Simulation summary

According to r2SCAN meta-GGA, interstitial Ag in borosilicate glass at 4 B : 15 Si (charge state q = -1, lowest-energy site per supercell, averaged over supercells) (remark: the glass is a bond-switching model) has a Bader charge of Ag of -0.24 e and a net spin moment of 0.0 μB.
At the r2SCAN+rVV10 level, the band of the N-H stretch of hydrogen-bonded NH2 bonded to Hf and Si (the lower in wavenumber of 2 such; one mode per cell) at the reacting site after the step N-HfCl(NH2)2* + NH3 → N-Hf(NH2)3* + HCl (earlier: HfCl4 binds at N-H and loses Cl as HCl, then NH3 replaces the grafted group's Cl with NH2, releasing HCl (twice)) on (0001)-oriented β-Si3N4 with 6.0 NH2 and 6.0 NH surface species per nm² (slab model with a cell area of 1.5 nm²) (remark: such values missed their lab check in r2SCAN+rVV10; the product may have lower forms) shows a harmonic wavenumber of 3259 cm-1 and a harmonic wavenumber with D in place of H of 2368 cm-1.
At the r2SCAN meta-GGA level, a Ga atom (neighbours O at 1.81, 1.84, 1.85 and 1.87 Å; nearest metal Ga at 3.02 Å; 3.94 Å from the defect) at an O vacancy (charge +2; the missing O was bonded to 3 Ga; nearest metals Ga at 2.4 Å, Ga at 2.5 Å, Ga at 2.7 Å, Ga at 3.1 Å and Ga at 3.7 Å) in amorphous Ga2O3 (a-Ga2O3) (remark: not checked against measurements; a learned potential made the glass; includes a lasting rearrangement of the glass; without the cell's charged background, about 0.2 eV higher per unit of positive charge; with the core hole its sign may differ) shows an initial-state Ga 1s binding-energy shift (relative to its element's mean in the defect-free film) of -0.39 eV and an initial-state Ga 1s binding-energy shift (relative to the same atom without the defect) of -0.78 eV.
At the r2SCAN meta-GGA level, P on Ge's site with added H near the interface of pseudomorphic Si0.5Ge0.5 on Si(001) (3.5 Å from interface 1 on the Si0.5Ge0.5 side) (remark: one site in one model; shallow levels aren't counted; the passivant doesn't stay bonded at the defect) shows a stable charge across the gap of Si0.5Ge0.5 of 0.00 e.
At the RPBE on r2SCAN geometries level, palladium diffusing by the vacancy mechanism in TiRu in Pm-3m (on the Ru sublattice, in a pair with one Ru vacancy) (remark: not checked against measurements; an upper bound; activation energies built on it missed their lab check) shows a migration barrier (in all three dimensions) of 3.78 eV and a top of the highest hop in which the guest moves (above the lowest guest-vacancy pair) of 3.36 eV.
According to r2SCAN + T-matrix and Boltzmann transport, a chlorine dopant on an antimony site (Cl_Sb) in GaSb (q = +2, n_def = 1 × 10²⁰ cm⁻³, no scattering by free carriers) (remark: this method missed its lab check on dopants that give free carriers; the defect's scattering is probably a little low; rough, as an atom is too loosely held to be harmonic) has a reduction of the lattice thermal conductivity at 300 K of 75 % and an added thermal resistivity at 300 K of 83 m K/kW.
At the harmonic transition-state theory on optB88-vdW//rev-vdW-DF2 level, Co(CO)3(NO)_ad → Co(CO)3_ad + NO_ad on N-precovered CoSi2(111) (Si-term., 5.4 N_ad/nm²) (periodic surface cell of 1.12 square nanometres) (remark: the same calculation in rev-vdW-DF2 missed its lab check on clean surfaces' barriers; the surface itself rearranges; the layer rearranges into a higher form than its reference, and a lower one may exist; the layer has a lower arrangement that the search missed; the barrier may be too high, as the path starts above the reactants' lowest state; the saddle has no imaginary mode on a rigid slab; may include a further rebuilding of the surface; the layer is metastable) shows a log10 of the forward rate constant in s⁻¹ (200 °C) of 3.3, a log10 of the forward rate constant in s⁻¹ (300 °C) of 4.9 and a log10 of the forward rate constant in s⁻¹ (400 °C) of 5.9.
According to G0W0@ωB97X-D3(BJ)//ωB97X-D3(BJ), gaseous BH2(PH3) (name: dihydrido(phosphine)boron) (remark: not checked against measurements) has a binding energy of occupied level 1 (counted from the highest, with levels of like energy grouped) of 7.0 eV, a binding energy of occupied level 2 (counted from the highest, with levels of like energy grouped) of 12.1 eV, a binding energy of occupied level 3 (counted from the highest, with levels of like energy grouped) of 12.4 eV, a binding energy of occupied level 4 (counted from the highest, with levels of like energy grouped) of 14.6 eV, a binding energy of occupied level 5 (counted from the highest, with levels of like energy grouped) of 15.1 eV and a binding energy of occupied level 6 (counted from the highest, with levels of like energy grouped) of 15.4 eV.
At the r2SCAN meta-GGA level, an O atom (bonded to 2 Ga and 2 Zn; 3.57 Å from the defect) at an O vacancy holding one H (charge +1; as H on metal; the missing O was bonded to 2 Ga and 2 Zn; nearest metals Ga at 2.2 Å, Zn at 2.4 Å, Ga at 2.4 Å, Zn at 2.6 Å and Ga at 3.5 Å) in gallium zinc oxide (amorphous, 2 Ga per 1 Zn) (remark: such values missed their lab check; a learned potential made the glass) shows a quadrupole coupling C_Q of ¹⁷O of -2.90 MHz and a field-gradient asymmetry η of 0.43.
According to ωB97X-D3(BJ), the transition state for gas-phase ligand exchange between AlH(CH3)2 and BBr3 to give AlH(CH3)Br and BBr2CH3 (singlet-state reaction) has a Al-C distance (breaking bond) of 2.00 Å, a Al-C Mayer bond order (breaking bond) of 0.90, a B-Br distance (breaking bond) of 1.97 Å, a B-Br Mayer bond order (breaking bond) of 1.07, a Al-Br distance (forming bond) of 2.61 Å and a Al-Br Mayer bond order (forming bond) of 0.37.
According to optB86b-vdW on r2SCAN geometries, a potassium dopant on a tantalum site (K_Ta) in TaN in P-6m2 (remark: not checked against measurements; a structure wasn't relaxed in its final electronic state) has a solution energy (against bulk K and bulk Ta) of 6.81 eV.
According to DFT (PBEsol), the band of the Ge-H stretch of GeH bonded to three Si (2 modes per cell) at the reacting site before the step H* + H* → H2(g) (at two top atoms that face each other across a trough (Ge-H and Ge-H)) on Si(110):H (slab model with a cell area of 1.3 nm²) (remark: not checked against measurements; rough, from few k-points) has an infrared intensity (per cell, summed over both in-plane directions) of 270 km/mol.
At the HSE06-D3(BJ)//r2SCAN+rVV10 level, the reaction AlMe3 → AlMe2* + Me* (dissociative adsorption) on bare α-quartz SiO2(0001), closed by siloxane bridges (1.44 nm² cell) (remark: not checked against measurements) shows an adsorption energy before reaction (negative if bound) of -0.62 eV.
According to LC-ωPBE-D3(BJ)/SMD//B3LYP-D4, the reaction Br2 + Cd(OH)(TeH)(H2O)2 → TeHBr + CdBr(OH)(H2O)2 in aqueous solution (solutes in molecular (undissociated) form, 1 M in pure water, implicit solvation only) (remark: checked against only a few measurements) has a Gibbs energy of reaction at 25 °C of -153.7 kJ/mol.
At the r2SCAN ΔSCF on r2SCAN+rVV10 geometries level, a C atom (in C2H6ClSi; bonded to 3 H and Si; one of 2 alike) of reacted SiMe2Cl2 (split into C2H6ClSi (on O and Zr) and Cl (on Zr)) on bare monoclinic ZrO2(-111) (coverage 0.75 per nm²) (remark: not checked against measurements; other products may be lower) shows a core-level C 1s binding-energy shift (relative to C bonded to 3 H and Si in gaseous SiMe2Cl2) of -0.93 eV, an initial-state part of the C 1s shift (relative to C bonded to 3 H and Si in gaseous SiMe2Cl2) of 0.07 eV and a final-state (screening) part of the C 1s shift (relative to C bonded to 3 H and Si in gaseous SiMe2Cl2) of -1.00 eV.
At the HSE06 ΔSCF on r2SCAN+rVV10 geometries level, a surface O atom (bonded to H and 2 Al, and to Ta of the adsorbate; donating 2 H bonds to O; 0.1 Å above the adsorbate-free surface's top heavy atom; one of 2 alike) beside the adsorbed product of the step O-H* + Ta(NtBu)(NEt2)3 → O-Ta(NtBu)(NEt2)2* + HNEt2 on hydroxylated α-Al2O3(0001) surface with 15.3 bridging OH groups per nm² (0.73 nm⁻² coverage) (remark: its lab check passed, but had no case like this; the product may have lower forms) shows a core-level O 1s binding energy (from the vacuum level of the adsorbate-free surface, calibrated to one measured line) of 535.71 eV and a core-level O 1s binding-energy shift (relative to the substrate's own line) of 1.55 eV.